We ran optB86b-vdW on two-layer GaS in parallel orientation (lower layer AbbA, upper layer BccB) (under a normal load of 2 GPa, stacking sequence read from the bottom, uppercase = anion) (remark: not checked against measurements) and found that its vertical distance between the nearest atomic planes of adjacent layers is 2.857 Å, its ΔV (top vacuum − bottom vacuum) is -28.1 mV, its interlayer shear frequency ω$_S$ in the rigid-layer model is 23.3 cm⁻¹, its wavenumber of the rigid-layer breathing mode is 43.6 cm⁻¹ and its interlayer electrostatic potential difference (top minus bottom, averaged over each layer's atoms) is -27.8 mV.